First-principles data

| Formula | Space group | Case | Theory | Result |
|---|---|---|---|---|
| Hf3 N6 Nb1 Ta2 | P3m1 | C substitutional on N (site 4 of 6), 1 in 24 | HSEsol | density of states within about 0.4 eV of the Fermi level 0.205 states/eV per atom |
| Ga3 In2 P1 Sb4 (11-20) | R3m | 8.7 Å film | DFT (r2SCAN) | surface energy 0.38 J/m2 |
| Al5 As3 Ga2 P4 | R3m | N substitutional on P (site 3 of 4), 1 in 16 | hybrid DFT (HSE06) | calculated widest gap near the Fermi level 1.119 eV; calculated gap between filled and empty levels 1.119 eV |
| BaBi2F12 | P-1 | sheet, 2 layers | r2SCAN+D4 | electron affinity 7.51 eV |
| Bi1 Cs1 Sr1 | P4/nmm | - | hybrid DFT (HSE06) | formation energy -0.83 eV/atom |
| Hg8SeTe7 | P-42m | Bi substituting for Te (site 2 of 4), 1 in 14 | hybrid DFT (HSE06) | substitution energy 1.43 eV |
| Al2 Ti1 | I4₁/amd | Mg substitutional on Ti, 25% Mg | DFT (r2SCAN) | lattice constant a 3.965 Å; lattice constant c 24.58 Å; mean distance from the doped site to its 12 nearest neighbours 2.873 Å; change in volume per atom 2.547 % |
| Al2 Au8 Y1 | C2/m | - | DFT (r2SCAN) | lattice constant a 14.05 Å; lattice constant b 4.219 Å; lattice constant c 7.634 Å; density 14.22 g/cm³; mean distance to the nearest neighbour 2.714 Å; β of the conventional cell 117.5 ° |
| Ga1 O4 Zn3 | I-42m | Pb substitutional on Ga, 1 in 4 | DFT (r2SCAN) | lattice constant a 4.643 Å; lattice constant c 9.266 Å; mean distance from the doped site to its 4 nearest neighbours 2.360 Å; change in volume per atom 2.947 % |
| Ge3 N8 Si1 Zr2 | R3m | Sn substitutional on Si, 1 in 4 | DFT (r2SCAN) | substitution energy 2.39 eV |
| Hf1 N4 Sc5 | - | (100)-oriented slab, about 13 Å thick (on the ordered crystal's own axes), with In for the outermost Sc | DFT (r2SCAN) | work function 3.74 eV |
| Au14 Mg1 Mn1 | P4/mmm | - | PBEsol+DMFT | largest lasting moment of a d shell in the paramagnet 3.982 μB; largest instantaneous moment of a d shell 4.055 μB |
| Cr1 O6 Pd2 | - | two-dimensional crystal | PBEsol+U | largest spin moment on one atom 2.179 μB |
| Co3 Mo1 Ti4 | P4/mmm | Zr substitutional on Ti (next to 4 Co, 4 Mo and 6 Ti), 1 in 16 | PET-MAD-S 1.6 (machine-learned potential) | substitution energy 0.63 eV |
| C5 Hf2 Nb2 Ti1 | R3m | Mn substitutional on Ti, 1 in 4 | DFT (r2SCAN) | spin polarisation near the Fermi level 0.04 % |
| Mo4 Pt1 Ta5 (110) | P4/mmm | 4.6 Å film | PET-OMAD-S (machine-learned potential) | surface energy 2.64 J/m2 |